Formula & Space group & Case & Functional & Remark & Result \\
\hline
amorphous Ga-Zn-O with Ga:Zn = 5:1 & - & O atom (bonded to 2 Ga and 1 Zn; 3.24 Å from the defect) at interstitial H (charge -1; as H on metal; nearest metals Ga at 1.5 Å, Ga at 2.7 Å, Ga at 2.8 Å, Ga at 3.2 Å and Zn at 3.4 Å) & DFT-r2SCAN & such values missed their lab check; a learned potential made the glass; usually not the lowest form at this charge & quadrupole coupling C_Q of ¹⁷O 5.01 MHz; field-gradient asymmetry η 0.67 \\
amorphous InGaZnO_x (In/Ga/Zn molar ratio 3/2/1) & - & O atom (bonded to 3 In and 1 Zn; 2.66 Å from the defect) at an O vacancy holding one H (charge +1; as H on metal; the missing O was bonded to 1 Ga and 3 Zn; nearest metals Ga at 1.8 Å, Zn at 2.1 Å, Zn at 2.4 Å, Zn at 2.5 Å and In at 3.2 Å) & LAK on r²SCAN geometries & such values missed their lab check; a learned potential made the glass & quadrupole coupling C_Q of ¹⁷O -2.82 MHz \\
cristobalite-like GeSe$_{2}$ & I-42d & Au-on-Ge substitution (Au$_\text{Ge}$), using elemental reference phases for the atomic chemical potentials & rev-vdW-DF2 with HSE06 band edges & not checked against measurements & formation energy with Fermi level in mid gap 1.87 eV; most stable charge with Fermi level in mid gap -1 e \\
HCN adsorbed on Al/Ru-terminated RuAl(110) & - & - & r²SCAN+rVV10//rev-vdW-DF2 & the same calculation in rev-vdW-DF2 missed its lab check on binding energies; the slab's lower magnetic state isn't used & harmonic free energy of adsorption at 10 Pa (200 °C) -1.32 eV; harmonic free energy of adsorption at 10 Pa (300 °C) -1.06 eV; harmonic free energy of adsorption at 10 Pa (400 °C) -0.81 eV \\